Crystal, Symmetry, System, Functional, Nearest-neighbor O-C distance (charge state +1) [Å], Displacement of O from the lattice site in charge state +1 [Å], Nearest-neighbor O-C distance (charge state 0) [Å], Displacement of O from the lattice site in charge state 0 [Å], Nearest-neighbor O-C distance (charge state -1) [Å], Displacement of O from the lattice site in charge state -1 [Å]
Si2CN4, Aea2, "oxygen dopant on a nitrogen site (ON), 8b site, CN = 1 (C), d_avg = 1.21 Å", HSE06, 1.20, 0.05, 1.32, 0.12, 1.37, 0.36